Computed values

When p-type transport in BaAu₂SnSe₃S (P1) is calculated with HSE06 with spin–orbit coupling, the Seebeck coefficient at 600 K (doping 1e+18 per cm³) is 509 μV/K, the Seebeck coefficient at 600 K (doping 1e+19 per cm³) is 312 μV/K and the Seebeck coefficient at 600 K (doping 1e+20 per cm³) is 133 μV/K.

We ran r²SCAN with spin–orbit coupling on p-type transport in SrCaLaSbO₆ (Pc) (remark: The holes are so heavy that they may hop rather than move in bands, which the calculation assumes) and found that its Seebeck coefficient at 600 K (doping 1e+18 per cm³) is 819 μV/K, its Seebeck coefficient at 600 K (doping 1e+19 per cm³) is 621 μV/K, its Seebeck coefficient at 600 K (doping 1e+20 per cm³) is 423 μV/K and its Seebeck coefficient at 600 K (doping 1e+21 per cm³) is 226 μV/K.

We ran r2SCAN meta-GGA on HoMoO₄Cl (C2/m) and found that its isochoric specific heat at 298 K is 0.381 J/(g K).

When electron carriers in ordered Cd₀.₅Zn₀.₅Se (I4̄2d) is calculated with HSE06 with spin–orbit coupling, the Seebeck coefficient at 300 K (doping 1e+18 per cm³) is -231 μV/K, the Seebeck coefficient at 300 K (doping 1e+19 per cm³) is -80 μV/K and the Seebeck coefficient at 300 K (doping 1e+20 per cm³) is -22 μV/K.

We ran r²SCAN+U and HSE06 on NiCr₂TiO₆ (R3) and found that its largest longitudinal e is 0.83 C/m², its largest longitudinal d is 3.3 pC/N, its largest shear d is 6.3 pC/N, its size of hydrostatic d is 1.2 pC/N, its largest longitudinal g is 25.4 mV m/N and its largest thickness coupling k2 is 1.4 %.

We ran r²SCAN with spin–orbit coupling on p-type transport in SrSb₂ (P2₁/m) (remark: The undoped crystal's own electrons and holes change the coefficient by 10 μV/K or more up to 10¹⁹ per cm³ at 300 K, up to 10²⁰ at 600 K and up to 10²⁰ at 900 K, and the second set's often at heavier doping and lower temperature too. Those values, of which some even have their sign reversed, hang on the gap, and on giving electrons and holes the same relaxation time. r2SCAN usually makes a gap too narrow. HSE06 gives these bands a gap of 0.07 eV) and found that its Seebeck coefficient at 900 K (doping 1e+18 per cm³) is -50 μV/K, its Seebeck coefficient at 900 K (doping 1e+19 per cm³) is -43 μV/K, its Seebeck coefficient at 900 K (doping 1e+20 per cm³) is 25 μV/K and its Seebeck coefficient at 900 K (doping 1e+21 per cm³) is 65 μV/K.

When holes in Sc2SiO4(CO3) (P-1) is calculated with HSE06 with spin–orbit coupling (remark: The holes are so heavy that they may hop rather than move in bands, which the calculation assumes), the Seebeck coefficient at 600 K (doping 1e+18 per cm³) is 781 μV/K, the Seebeck coefficient at 600 K (doping 1e+19 per cm³) is 582 μV/K, the Seebeck coefficient at 600 K (doping 1e+20 per cm³) is 384 μV/K and the Seebeck coefficient at 600 K (doping 1e+21 per cm³) is 183 μV/K.

We ran r2SCAN meta-GGA on AlZrSbO6 (P42nm) (remark: without LO-TO splitting) and found that its highest zone-center phonon is 815 cm-1.

When γ-CuTi-type ZrAg is calculated with r2SCAN meta-GGA, the rms displacement along one axis at 298 K (Zr) is 0.075 Å and the rms displacement along one axis at 298 K (Ag) is 0.091 Å.

When IrAsSe (Pca2₁) is calculated with r2SCAN meta-GGA, the rms displacement along one axis at 0 K (Ir) is 0.025 Å, the rms displacement along one axis at 0 K (As) is 0.033 Å and the rms displacement along one axis at 0 K (Se) is 0.033 Å.

We ran r2SCAN meta-GGA on CuGaZrSe₃ (Cmcm) (remark: has imaginary modes) and found that its most imaginary phonon frequency is -32 cm-1, its highest phonon frequency is 248 cm-1 and its highest longitudinal phonon frequency at gamma is 248 cm-1.

We ran r²SCAN+rVV10 on AgScP₂Se₆ (P3̄1c) and found that its mean phonon frequency (Ag) is 39 cm-1, its mean phonon frequency (Sc) is 208 cm-1, its mean phonon frequency (P) is 377 cm-1 and its mean phonon frequency (Se) is 138 cm-1.

When calcite-type gallium orthoborate is calculated with r2SCAN meta-GGA, the mean phonon frequency (Ga) is 229 cm-1, the mean phonon frequency (B) is 912 cm-1 and the mean phonon frequency (O) is 556 cm-1.

When Be₂Sn₂As₃P (C2) is calculated with r2SCAN meta-GGA (remark: signs depend on the cell's orientation), the Pockels coefficient (r63) is 0.33 pm/V and the Pockels coefficient (r22) is 0.00 pm/V.

We ran r2SCAN meta-GGA on DyZnPO (R3̄m) (at 600 K) and found that its lattice thermal conductivity is 3.7 W/(m K), its isotopically pure lattice thermal conductivity is 3.8 W/(m K), its lattice thermal conductivity in 100 nm grains is 2.7 W/(m K), its lattice thermal diffusivity is 1.5 mm²/s, its isochoric heat capacity is 2.45 MJ/(m³ K) and its heat capacity weighted anharmonic linewidth percent of frequency is 3.9.

We ran r²SCAN+rVV10 on Cu₂SnTe₃ (Imm2) (at 300 K) and found that its cubic forces at classical thermal displacements percent of harmonic is 22, its four phonon percent of heat carrying phonons scattering is 18 and its tunnelling percent of conductivity is 1.

We ran r2SCAN meta-GGA on CaPtIrO₆ (P3̄1c) and found that its energy above hull is 11 meV/atom, its cohesive energy is 4.86 eV/atom, its density is 7.48 g/cm³ and its formation energy with spin-orbit coupling is -1.337 eV/atom.

When V(CO3)2 (P21/c) is calculated with r²SCAN+U and HSE06, the strongest infrared line is 1295 cm-1, the strongest infrared line's intensity is 5070 km/mol, the total infrared intensity is 18225 km/mol and the highest polar longitudinal frequency is 1664 cm-1.

When HoAuSn (F-43m) is calculated with HSE06 hybrid DFT, the undoped Seebeck coefficient with scattering by density of states (300 K) is 60 μV/K, the undoped Seebeck coefficient with scattering by density of states (600 K) is 28 μV/K and the undoped Seebeck coefficient with scattering by density of states (900 K) is 18 μV/K.

We ran r2SCAN meta-GGA on ordered PtSe₀.₂₅S₀.₇₅ (P4̄m2) (at 600 K) and found that its lattice thermal conductivity within one 100 nm grain (a) is 12 W/(m K), its lattice thermal conductivity within one 100 nm grain (b) is 12 W/(m K) and its lattice thermal conductivity within one 100 nm grain (c) is 8.4 W/(m K).

We ran r2SCAN meta-GGA on BaNbSbO6 (P-31c) (at 300 K) and found that its frequency below which heat is carried in 100 nm grains (50%) is 65 cm-1 and its frequency below which heat is carried in 100 nm grains (90%) is 277 cm-1.

We ran r²SCAN with spin–orbit coupling on p-type transport in ordered Sr₀.₈Ca₀.₂O (I4/m) and found that its Seebeck coefficient at 600 K (doping 1e+18 per cm³) is 837 μV/K, its Seebeck coefficient at 600 K (doping 1e+19 per cm³) is 639 μV/K, its Seebeck coefficient at 600 K (doping 1e+20 per cm³) is 442 μV/K and its Seebeck coefficient at 600 K (doping 1e+21 per cm³) is 253 μV/K.

When YCuOTe (P4/nmm) is calculated with r2SCAN meta-GGA, the highest phonon frequency is 562 cm-1, the highest longitudinal phonon frequency at gamma is 547 cm-1, the mean phonon frequency is 194 cm-1, the Debye temperature of the mean phonon frequency is 373 K, the widest phonon gap is 65 cm-1 and the zero point energy is 36.2 meV/atom.

When Sc2Se2S (C2/m) is calculated with r2SCAN meta-GGA, the rms displacement along one axis at 0 K (Sc) is 0.048 Å, the rms displacement along one axis at 0 K (Se) is 0.042 Å and the rms displacement along one axis at 0 K (S) is 0.051 Å.